Computed values

TaNb3N4 (Pmm2, orthorhombic), biaxially strained by +4.5% in the (001) plane; PET-OMat-S (machine-learned potential); ΔE vs. the undeformed cell: 91.06 meV/atom; average in-plane normal stress (+ tensile, − compressive): 26.99 GPa
Ti4GeSi7 (C2, monoclinic), +3% uniaxial deformation along [001]; PBEsol; ΔE vs. the undeformed cell: 10.56 meV/atom; uniaxial stress σ (positive in tension): 8.028 GPa
PbO, nanosheet, uniaxial ΔL/L_0 = -1.2% along the in-plane direction orthogonal to a shortest lattice vector; PET-OMAD-S (machine-learned potential); ΔE vs. the undeformed cell: 0.240 meV/atom; 2D uniaxial stress σ (positive in tension): -0.196 N/m
In3GaSe4 (P3m1, trigonal), +2% uniaxial deformation along [1-100]; MACE-MPA-0+D3(BJ) (machine-learned potential); ΔE vs. the undeformed cell: 2.137 meV/atom; uniaxial stress σ (positive in tension): 1.183 GPa
Cd4SSe2Te (Pmm2), +2% uniaxial strain along [010]; PBEsol; ΔE vs. the undeformed cell: 1.442 meV/atom; uniaxial stress σ (positive in tension): 0.861 GPa
Rb4TiPtBr12 (P-3m1, trigonal), biaxially strained by -1.6% in the (0001) plane; PBEsol; ΔE vs. the undeformed cell: 2.344 meV/atom; average in-plane normal stress (+ tensile, − compressive): -0.704 GPa
SnSi4 (R-3m, rhombohedral), +2.4% (10-10) biaxial strain, out-of-plane dimension fixed; GFN1-xTB (tight binding); ΔE vs. the undeformed cell: 14.13 meV/atom; average in-plane normal stress (+ tensile, − compressive): 3.691 GPa
Mg2ZnHgSTe3 (Pmm2, orthorhombic), biaxially strained by -0.5% in the (001) plane; MACE-MPA-0 (machine-learned potential); ΔE vs. the undeformed cell: 0.207 meV/atom; average in-plane normal stress (+ tensile, − compressive): -0.214 GPa
MnP-type FeAs (Pnma, orthorhombic), +2.4% [001]/[100] shear strain; PET-OMat-S (machine-learned potential); ΔE vs. the undeformed cell: 2.831 meV/atom; tangential stress: 2.788 GPa
MgSc2C2 (P-6m2, hexagonal), +1% (0001) biaxial strain, out-of-plane dimension fixed; AM05; ΔE vs. the undeformed cell: 2.250 meV/atom; average in-plane normal stress (+ tensile, − compressive): 2.423 GPa
TiPt3S6Se2 (P3m1), +1.2% biaxial strain in the (0001) plane; PBE+D3(BJ); ΔE vs. the undeformed cell: 3.048 meV/atom; average in-plane normal stress (+ tensile, − compressive): 2.227 GPa
B1 NaI, biaxially strained by +0.8% in the (110) plane; PW91; ΔE vs. the undeformed cell: 0.368 meV/atom; average in-plane normal stress (+ tensile, − compressive): 0.217 GPa
Mn2ZrTiO6 (R3, rhombohedral), +1.5% (0001) biaxial strain, out-of-plane dimension fixed; LAK (remark: doubtful: it includes the strain energy of another functional's geometry); ΔE vs. the undeformed cell: -29.39 meV/atom
Bi2Sb2SeTe5 (R3m, rhombohedral), biaxially strained by -0.75% in the (0001) plane; MACE-MPA-0+D3(BJ) (machine-learned potential); ΔE vs. the undeformed cell: 0.638 meV/atom; average in-plane normal stress (+ tensile, − compressive): -0.434 GPa
PdNiIn3 (P3m1, trigonal), +1.5% uniaxial deformation along [0001]; PET-OMAD-S (machine-learned potential); ΔE vs. the undeformed cell: 1.955 meV/atom; uniaxial stress σ (positive in tension): 2.186 GPa
ScSnSe2I (I-4m2, tetragonal), +2% uniaxial deformation along [001]; PBE; ΔE vs. the undeformed cell: 2.234 meV/atom; uniaxial stress σ (positive in tension): 1.076 GPa
perovskite KNiF3, biaxially strained by +1.6% in the (001) plane; CHGNet 0.3.0+D3(BJ) (machine-learned potential); ΔE vs. the undeformed cell: 2.053 meV/atom; average in-plane normal stress (+ tensile, − compressive): 1.553 GPa
PdSeO3, sheet, +3% biaxial strain in its plane; r2SCAN (remark: doubtful: it includes the strain energy of another functional's geometry); ΔE vs. the undeformed cell: 1.163 meV/atom
Sr3Hf2SnO9 (P-3m1, trigonal), +1.6% (0001) biaxial strain, out-of-plane dimension fixed; PBEsol; ΔE vs. the undeformed cell: 7.927 meV/atom; average in-plane normal stress (+ tensile, − compressive): 5.905 GPa
Si7C (C2/m), +2.25% biaxial strain in the (001) plane; MACE-MPA-0 (machine-learned potential); ΔE vs. the undeformed cell: 8.532 meV/atom; average in-plane normal stress (+ tensile, − compressive): 3.361 GPa
MgZnO2 (Ima2, orthorhombic), +2.25% uniaxial deformation along [010]; rigid-ion Morse (force field); ΔE vs. the undeformed cell: 1.460 meV/atom; uniaxial stress σ (positive in tension): 1.688 GPa
Sc2Au2O3Se3 (C2), +0.5% uniaxial strain along [100]; PET-OMAD-S+D3(BJ) (machine-learned potential); ΔE vs. the undeformed cell: 0.208 meV/atom; uniaxial stress σ (positive in tension): 0.804 GPa
SrHF (F-43m, cubic), biaxially strained by -0.75% in the (001) plane; PBEsol; ΔE vs. the undeformed cell: 0.795 meV/atom; average in-plane normal stress (+ tensile, − compressive): -0.822 GPa
wurtzite AlP (P63mc, hexagonal), +1.12% [11-20]/[0001] shear strain; PBEsol; ΔE vs. the undeformed cell: 0.287 meV/atom; tangential stress: 0.402 GPa